Calculations on the (1 5 0) surface plane of layered perovskite Sr$_2$Nb$_2$O$_7$ [Cmc2$_1$, #36] (SrO$_2$-terminated, with Nb beneath, from the bulk band edges) with DFT-HSE06 yield an ionisation energy of 7.31 eV.
With r2SCAN with HSE06 band edges, we obtain for interstitial titanium in monoclinic HfO$_2$ [P2$_1$/c, #14] (under the most favorable growth conditions for the defect) a formation energy in the +4 charge state with the Fermi level at the valence band maximum of -9.98 eV, a formation energy in the +3 charge state with the Fermi level at the valence band maximum of -7.70 eV, a formation energy in the +2 charge state with the Fermi level at the valence band maximum of -4.60 eV, a formation energy in the 0 charge state with the Fermi level at the valence band maximum of 4.05 eV, a formation energy in the -1 charge state with the Fermi level at the valence band maximum of 9.00 eV and a formation energy in the -2 charge state with the Fermi level at the valence band maximum of 14.32 eV.
Calculations on the (110) surface of ZnAl2O4 spinel [Fd-3m] (ending in half a plane of Al over O, from the bulk band edges) with DFT-r2SCAN yield an E$_{vac}$ − E$_{CBM}$ of 1.85 eV.
Calculations on Sn on C's site next to interstitial C in C [Fd-3m] with DFT-HSE06 (remark: Sn_C–C_i(+1) may not be converged) yield an association energy (Sn$_{C}^{×}$ + C$_{i}^{•}$ -> (Sn$_{C}$–C$_{i}$)$^{•}$, isolated defects minus complex) of 2.13 eV.
Calculations on Cu migration by the interstitial mechanism in WSe2 [P63/mmc] (bulk 2H, charge +1) with DFT-r2SCAN yield a migration energy barrier E$_m$ parallel to the (0 0 1) plane of 0.52 eV.
Calculations on interstitial copper in chalcostibite CuSbS$_2$ with DFT-HSE06 yield a (+1/−1) transition level above the valence band of 1.16 eV and a (+1/−1) transition level below the conduction band of 0.46 eV.
Calculations on a copper antisite on the potassium site in KCu$_4$AsS$_4$ [P2$_1$, #4] (under the most favorable growth conditions for the defect) with r2SCAN with HSE06 band edges (remark: further charges may be stable) yield a formation energy in the 0 charge state with the Fermi level at the valence band maximum of 0.95 eV, a formation energy in the -1 charge state with the Fermi level at the valence band maximum of 2.75 eV and a formation energy in the -2 charge state with the Fermi level at the valence band maximum of 4.36 eV.
With r2SCAN with HSE06 band edges, we obtain for a silver antisite on the gold site in Ag$_3$AuSeS [I2$_1$3, #199] (under the most favorable growth conditions for the defect) a formation energy in the 0 charge state with the Fermi level at the valence band maximum of 0.04 eV.
With DFT-r2SCAN, we obtain for cubic MgTiCo₄ (111) [F-43m, cubic] (outermost layer 3 Co, subsurface Ti and, on the other side, outermost layer Mg, subsurface Co) an avg. surface energy γ$_s$ of 2.17 J m⁻² and a directionally averaged mean tensile surface stress f of 1.9 N/m.
With DFT-r2SCAN, we obtain for the (0 0 1) surface plane of La$_2$O$_2$(SO$_4$) [C2/c, #15] (La-terminated, with O beneath, from the bulk band edges) an ionisation energy of 5.26 eV.
With r2SCAN+rVV10 with HSE06 band edges, we obtain for interstitial argon in 2H-MoS$_2$ (under the most favorable growth conditions for the defect) a formation energy in the 0 charge state with the Fermi level at the valence band maximum of 3.88 eV.
With r2SCAN+rVV10 with HSE06 band edges, we obtain for a vacant silver site in Ag$_2$CdSiTe$_2$Se$_2$ [C2, #5] a (0/−1) acceptor level above the valence band of 0.07 eV and a (0/−1) acceptor level below the conduction band of 1.26 eV.
With RPA+ on HSE06's orbitals, we obtain for Ga migration by the interstitial mechanism in SrTiO3 (tetragonal, charge +3) (remark: this method missed its lab check) a migration energy E$_m$ for 3D transport of 0.41 eV.
With DD-RSH-CAM, we obtain for a vacant selenium site in Sr$_2$Zn$_2$O$_2$SeS [P3m1, #156] a (+2/0) transition level above the valence band of 2.17 eV, a (+2/0) transition level below the conduction band of 1.82 eV, a (0/−1) acceptor level above the valence band of 3.81 eV and a (0/−1) acceptor level below the conduction band of 0.18 eV.
With r2SCAN with HSE06 band edges, we obtain for interstitial oxygen in BaTeO$_3$ [P2$_1$/m, #11] (remark: further charges may be stable) a number of unpaired electrons (q = 0) of 0.00, a number of unpaired electrons (q = -1) of 1 and a number of unpaired electrons (q = -2) of 0.00.
Calculations on the (1 1 1) surface plane of Ca-Cu-In compound CaCu$_4$In [F-43m, #216] (terminated by 3 Cu, with In beneath and, on the other side, Ca-terminated, with Cu beneath) with DFT-r2SCAN yield an avg. surface energy γ$_s$ of 1.13 J m⁻² and a directionally averaged mean tensile surface stress f of 1.0 N/m.